Simulation summary

DFT (r2SCAN) predicts that Na2Sc2TeS6 (C2/m) has an E_f of -1.43 eV atom⁻¹. DFT (r2SCAN) predicts that Sc3Zn11 (Immm) has an E_f of -0.31 eV atom⁻¹. r2SCAN+rVV10 gives Ag2 Br3 Li1 (Cc) an E_f of -0.81 eV atom⁻¹. DFT (r2SCAN) gives Y2Cu2Zn15 (R-3m) an E_f of -0.27 eV atom⁻¹. DFT (r2SCAN) predicts that Rh1 Te2 (C2/m) has an E_f of -0.47 eV atom⁻¹. r2SCAN+rVV10 gives Cl3 In1 K2 (Pmmn) an E_f of -1.84 eV atom⁻¹. DFT (r2SCAN) gives Cu5 Zr1 (P6/mmm) an E_f of -0.06 eV atom⁻¹. DFT (r2SCAN) predicts that Au1 Pt2 Zn3 Zr3 (P-62m) has an E_f of -0.81 eV atom⁻¹. DFT (r2SCAN) gives La2NiCu3 (Pmm2) an E_f of -0.21 eV atom⁻¹. DFT (r2SCAN) gives CaBi3Ru4O14 (C2) an E_f of -1.45 eV atom⁻¹. DFT (r2SCAN) predicts that Ag5 La6 Mg1 (Immm) has an E_f of -0.23 eV atom⁻¹. DFT (r2SCAN) predicts that Ir6 Mn1 Mo1 (P4/mmm) has an E_f of -0.33 eV atom⁻¹. r2SCAN+rVV10 gives C10H6Br2O (P212121) an E_f of -0.07 eV atom⁻¹. r2SCAN+U predicts that RaSrCuO3 (C2/m) has an E_f of -2.21 eV atom⁻¹. r2SCAN+rVV10 predicts that Br1 Cl1 Ga1 (C2/m) has an E_f of -1.04 eV atom⁻¹. DFT (r2SCAN) predicts that Cs2NaCmF6 (Fm-3m) has an E_f of -3.47 eV atom⁻¹. DFT (r2SCAN) gives Ca3 Si2 (P4/mbm) an E_f of -0.49 eV atom⁻¹. DFT (r2SCAN) predicts that Ir3InGa2 (P4/mmm) has an E_f of -0.36 eV atom⁻¹. DFT (r2SCAN) gives Sc1 Zn8 (I4/mmm) an E_f of -0.13 eV atom⁻¹. DFT (r2SCAN) gives Dy1 Ga1 Zn1 (P63/mmc) an E_f of -0.65 eV atom⁻¹. DFT (r2SCAN) predicts that Al5 Pt11 (P2/m) has an E_f of -0.86 eV atom⁻¹. DFT (r2SCAN) gives La2CoNi2 (Immm) an E_f of -0.15 eV atom⁻¹. DFT (r2SCAN) gives La2Pt4CuSi3 (P-4m2) an E_f of -1.08 eV atom⁻¹. r2SCAN+rVV10 predicts that Cl10 Cs4 Mg3 (I4/mmm) has an E_f of -2.34 eV atom⁻¹.